Calculated properties

* CaAg2S2 (P-3m1): a fit to the RPA's screening (on r²SCAN's bands) inverse screening radius 1.33 Å⁻¹
* rhombohedral NaZnFe₂O₄ (R3̄m, no. 166): a learned potential, on a structure that the potential relaxed and DFT didn't MLIP-relaxed volume (no DFT relaxation) 10.10 Å3/atom, formation energy from a machine-learning potential on its own relaxed structure without DFT relaxation -1.691 eV atom⁻¹, MLP-predicted formation energy with respect to competing phases for a structure relaxed by the MLP only, without DFT 51 meV atom⁻¹
* Ba3Au2 (P4/mbm): r²SCAN with the coupling to phonons electronic specific heat coefficient γ calculated with r2SCAN 7.11 mJ/(mol K²)
* hexagonal LiLaI₂ (P6̄m2, no. 187): DFT (PBEsol) ρ(300 K) for 8 nm × 8 nm wire 61.3 μΩ cm
* cubic CuTe (F4̄3m, no. 216), compare: structure: PBEsol against the same structure PBEsol energy relative to the lower-energy structure in its trial report 71 meV atom⁻¹
* TiSe2 (R-3m): r2SCAN meta-GGA total magnetic moment per atom 0.00 μB/atom
* monoclinic Ac₃O₄Br (Cm, no. 8): HSE06 hybrid DFT computed minimum direct band gap 4.50 eV
* CaCd2As2 (P-3m1): HSE06 hybrid DFT computed energy band gap 1.02 eV